Simulation summary

## gas-phase reaction Al(acac)(CH3)2 → Al(acac)(CH3) + CH3, acac: acetylacetonate
ωB97M(2)//PBE0-D3(BJ) results
remark: not checked against measurements
reaction enthalpy at 298 K: 336.6 kJ/mol

## the gas-phase reaction MoOF4 + C6H5OH → Mo(OC6H5)(OH)F4, second reactant: a molecular model of a phenolic hydroxyl; surface modeled: an oxidised carbon mask, or a resist
ωB97M-V//ωB97X-D3(BJ) results
remark: not checked against measurements
reaction enthalpy at 298 K: 22.5 kJ/mol
Gibbs energy of reaction at 100 °C and 1 bar: 84.7 kJ/mol
Gibbs energy of reaction at 200 °C and 1 bar: 102.2 kJ/mol
Gibbs energy of reaction at 300 °C and 1 bar: 119.5 kJ/mol
Gibbs energy of reaction at 400 °C and 1 bar: 136.8 kJ/mol

## gas-phase reaction ZrCl3 → ZrCl2 + Cl
optB88-vdW//PBE0-D3(BJ) results
remark: not checked against measurements; a ground state's spin is unsure
reaction enthalpy at 298 K: 513.2 kJ/mol

## gas-phase reaction between AlH(CH₃)₂ and atomic H yielding AlH(CH₂)(CH₃) and H₂ by abstraction
ωB97M-V//ωB97X-D3(BJ) results
reaction enthalpy at 298 K: -20.7 kJ/mol
Gibbs energy of reaction at 100 °C and 1 bar: -25.9 kJ/mol
Gibbs energy of reaction at 200 °C and 1 bar: -27.9 kJ/mol
Gibbs energy of reaction at 300 °C and 1 bar: -30.1 kJ/mol
Gibbs energy of reaction at 400 °C and 1 bar: -32.3 kJ/mol

## SnCl₄ + Si₂H₆ → Sn(SiH₃)Cl₃ + SiH₃Cl (silylation, gas phase)
r2SCAN-D4//ωB97X-D3(BJ) results
remark: not checked against measurements
reaction enthalpy at 298 K: -54.4 kJ/mol

## gas-phase reaction Bi(NiPr2)3 → BiH(NiPr2)2 + iPrN=CMe2
r2SCAN-D4//PBE0-D3(BJ) results
remark: not checked against measurements
reaction enthalpy at 298 K: 46.4 kJ/mol

## gas-phase reaction CH3CH(CH3)NC(CH3)NC(CH3)CH3 → CH3C(CH3)NC(CH3)NH + CH3CHCH2
r2SCAN+rVV10//PBE0-D3(BJ) results
remark: not checked against measurements
reaction enthalpy at 298 K: 87.4 kJ/mol

## gas-phase reaction SiMe3(NC4H8) + HF → SiMe3F + pyrrolidine, NC4H8: pyrrolidino
ωB97M(2)//PBE0-D3(BJ) results
remark: not checked against measurements
reaction enthalpy at 298 K: -86.7 kJ/mol

## gas-phase reaction HfH4 + H2S → HfH3(SH) + H2
ωB97M(2)//PBE0-D3(BJ) results
remark: not checked against measurements
reaction enthalpy at 298 K: -145.5 kJ/mol

## gas-phase reaction HN(CH3)2 + Si(OCH3)(OSiH3)3 → CH3OH + Si(OSiH3)3(N(CH3)2), second reactant: a molecular model of a methoxy group; surface modeled: silica
ωB97M-V//ωB97X-D3(BJ) results
remark: not checked against measurements
reaction enthalpy at 298 K: 44.0 kJ/mol
Gibbs energy of reaction at 100 °C and 1 bar: 48.3 kJ/mol
Gibbs energy of reaction at 200 °C and 1 bar: 49.0 kJ/mol
Gibbs energy of reaction at 300 °C and 1 bar: 49.6 kJ/mol
Gibbs energy of reaction at 400 °C and 1 bar: 50.1 kJ/mol

## gas-phase reaction SiCl3F → SiCl2F + Cl
rev-vdW-DF2//PBE0-D3(BJ) results
reaction enthalpy at 298 K: 447.2 kJ/mol

## reaction of GaF₃ with HCl to form GaClF₂ and HF in the gas phase
CCSD(T)//ωB97X-D3(BJ) results
reaction enthalpy at 298 K: -33.6 kJ/mol

## the gas-phase ligand exchange AlH(CH3)2 + SiH2I2 → Al(CH3)2I + SiH3I
CCSD(T)//ωB97X-D3(BJ) results
remark: not checked against measurements
reaction enthalpy at 298 K: -86.0 kJ/mol

## the gas-phase reaction Al(CH3CH(CH3)O)(CH3)2 + Si(O)(OSiH3)2 → Al(OSi(CH3)(OSiH3)2)(CH3CH(CH3)O)(CH3), second reactant: a molecular model of a silanone, which is an Si=O; surface modeled: silica
PBE0-D3(BJ)//ωB97X-D3(BJ) results
remark: not checked against measurements; the new group bends back onto the metal, which a surface may not allow
reaction enthalpy at 298 K: -373.2 kJ/mol

## gas-phase reaction Si(NCO)4 + H2O → Si(NCO)3(OH) + HNCO
CCSD(T)//PBE0-D3(BJ) results
remark: not checked against measurements
reaction enthalpy at 298 K: -14.7 kJ/mol

## the gas-phase reaction Nb((CH3)3CN)(N(CH3)2)3 → Nb(CH3C(CH3)N)(N(CH3)2)3 + CH3
r2SCAN-D4//PBE0-D3(BJ) results
remark: not checked against measurements
reaction enthalpy at 298 K: 245.5 kJ/mol

## gas-phase reaction Al(CH3)3 + Si(O)(OSiH3)3 → Al(CH2)(CH3)2 + Si(OH)(OSiH3)3, second reactant: a molecular model of a non-bridging oxygen, which is an Si-O radical; surface modeled: silica
PW6B95-D3(BJ)//ωB97X-D3(BJ) results
remark: not checked against measurements; the pair has a much lower bound form, so the molecule may stay on the site instead
reaction enthalpy at 298 K: -91.3 kJ/mol

## gas-phase reaction AsI3 + H2O → AsI2(OH) + HI
ωB97M-V//PBE0-D3(BJ) results
remark: not checked against measurements
reaction enthalpy at 298 K: 42.6 kJ/mol
Gibbs energy of reaction at 298 K and 1 bar: 40 kJ/mol
Gibbs energy of reaction at 500 K and 1 bar: 37 kJ/mol
Gibbs energy of reaction at 700 K and 1 bar: 33 kJ/mol

## the gas-phase reaction MoOF4 + Si(OH)(OSiH3)3 → MoO(OH)F3 + SiF(OSiH3)3, second reactant: a molecular model of a lone silanol; surface modeled: silica
CCSD(T)//ωB97X-D3(BJ) results
remark: not checked against measurements
reaction enthalpy at 298 K: -20.4 kJ/mol

## gas-phase silylation Cu(acac)2 + SiH4 → Cu(SiH3)(acac) + Hacac, Hacac: acetylacetone (enol), acac: acetylacetonate
PW6B95-D3(BJ)//ωB97X-D3(BJ) results
remark: not checked against measurements
reaction enthalpy at 298 K: 123.2 kJ/mol

## reaction of TaI₅ with CH₃OH to form Ta(CH₃O)I₄ and HI in the gas phase
ωB97M-V//ωB97X-D3(BJ) results
remark: this method missed its lab check on transition metals' reaction enthalpies
reaction enthalpy at 298 K: -67.0 kJ/mol
Gibbs energy of reaction at 100 °C and 1 bar: -66.9 kJ/mol
Gibbs energy of reaction at 200 °C and 1 bar: -66.8 kJ/mol
Gibbs energy of reaction at 300 °C and 1 bar: -66.9 kJ/mol
Gibbs energy of reaction at 400 °C and 1 bar: -67.0 kJ/mol

## the gas-phase reaction Al(dmap)(CH3)2 → Al(CH3)2 + dmap, dmap: 1-dimethylamino-2-propoxide
ωB97M-V//PBE0-D3(BJ) results
remark: not checked against measurements
reaction enthalpy at 298 K: 584.8 kJ/mol

## gas-phase reaction Ru(EtCp)Et(CO)2 + H2 → Ru(EtCp)H(CO)2 + C2H6
PBE0-D3(BJ) results
remark: not checked against measurements
reaction enthalpy at 298 K: -85.3 kJ/mol
reaction entropy at 298 K and 1 bar: 41 J/(mol K)

## the gas-phase reaction InH2(tBu) → InH3 + Me2C=CH2
CCSD(T)//PBE0-D3(BJ) results
remark: not checked against measurements
reaction enthalpy at 298 K: 72.3 kJ/mol

## gas-phase reaction SiH3OCH(CH2N(CH3)2)(CH3) → CH3N(CH3)CH2C(CH3)O + SiH4
r2SCAN+rVV10//PBE0-D3(BJ) results
remark: not checked against measurements
reaction enthalpy at 298 K: 148.5 kJ/mol

## gas-phase reaction SiCl3(NiPr2) → SiCl3(NHiPr) + propene
r2SCAN-D4//PBE0-D3(BJ) results
remark: not checked against measurements
reaction enthalpy at 298 K: 57.1 kJ/mol

## Si(OCH₃)₄ + SiH₄ → CH₃OSi(OCH₃)(SiH₃)OCH₃ + CH₃OH (silylation, gas phase)
ωB97M-V//ωB97X-D3(BJ) results
remark: not checked against measurements
reaction enthalpy at 298 K: 140.9 kJ/mol
Gibbs energy of reaction at 100 °C and 1 bar: 124.4 kJ/mol
Gibbs energy of reaction at 200 °C and 1 bar: 119.7 kJ/mol
Gibbs energy of reaction at 300 °C and 1 bar: 115.0 kJ/mol
Gibbs energy of reaction at 400 °C and 1 bar: 110.2 kJ/mol

## gas-phase reaction SiI3OCH(CH2N(CH3)2)(CH3) → SiIOCH(CH2N(CH3)2)(CH3) + I2
r2SCAN-D4//PBE0-D3(BJ) results
remark: not checked against measurements
reaction enthalpy at 298 K: 224.3 kJ/mol

## gas-phase formation of IrH(acac)(CH₃)(CO) from Ir(acac)(CO) and CH₄ via oxidative addition, acac: acetylacetonate
PBE0-D3(BJ)//ωB97X-D3(BJ) results
remark: the same calculation in ωB97M-V missed its lab check on transition metals' reaction enthalpies
reaction enthalpy at 298 K: -120.4 kJ/mol

## the gas-phase reaction Ca(OiPr)2 → Ca(OH)(OiPr) + propene
r2SCAN-D4//PBE0-D3(BJ) results
remark: not checked against measurements
reaction enthalpy at 298 K: 66.4 kJ/mol

## gas-phase reaction HfCp(NMe2)3 → HfCpH(NMe2)2 + MeN=CH2
ωB97M(2)//PBE0-D3(BJ) results
remark: not checked against measurements
reaction enthalpy at 298 K: 182.2 kJ/mol

## gas-phase reaction Mo(acac)3 → Mo(acac)2 + acac, acac: acetylacetonate
PBE0-D3(BJ) results
remark: not checked against measurements
reaction enthalpy at 298 K: 383.9 kJ/mol
reaction entropy at 298 K and 1 bar: 223 J/(mol K)